Simulation summary

- Sb3AsTe3 in R-3m: r²SCAN+rVV10 interband ε2 (3 eV) 15, interband ε2 (5 eV) 3.5
- ZrSe in P63/mmc: r2SCAN meta-GGA interband ε2 (3 eV) 10, interband ε2 (5 eV) 6.2
- Zr2BiS in R3m: r2SCAN meta-GGA interband ε2 (0.5 eV) 34, interband ε2 (0.75 eV) 23, interband ε2 (1 eV) 28, interband ε2 (1.25 eV) 29, interband ε2 (1.5 eV) 29, interband ε2 (2 eV) 23
- SiBiP in Cc: r²SCAN+rVV10 interband ε2 (0.5 eV) 1.5, interband ε2 (0.75 eV) 0.97, interband ε2 (1 eV) 1.2, interband ε2 (1.25 eV) 1.2, interband ε2 (1.5 eV) 1.8, interband ε2 (2 eV) 4.6
- TiNiB3 in Cmcm: r2SCAN meta-GGA interband ε2 (0.5 eV) 40, interband ε2 (0.75 eV) 29, interband ε2 (1 eV) 24, interband ε2 (1.25 eV) 22, interband ε2 (1.5 eV) 25, interband ε2 (2 eV) 23
- LiCu2Si in Fm-3m: r2SCAN meta-GGA interband ε2 (3 eV) 18, interband ε2 (5 eV) 6.1
- MgIn6Ga in P4/mmm: r2SCAN meta-GGA interband ε2 (3 eV) 4.3, interband ε2 (5 eV) 0.91
- Ag2Zn5Al in Pbam: r2SCAN meta-GGA interband ε2 (0.5 eV) 113, interband ε2 (0.75 eV) 57, interband ε2 (1 eV) 46, interband ε2 (1.25 eV) 32, interband ε2 (1.5 eV) 23, interband ε2 (2 eV) 13